Simulation summary

Calculations on HfZrTa2Nb2V2C8 [R3m] with SevenNet-0 (machine-learned potential) (remark: doubtful: the cell and its end members may not have kept one structure) yield an E_mix (ref. ZrTaNbVC4 and HfTaNbVC4, both R3m) of 0.101 meV atom⁻¹.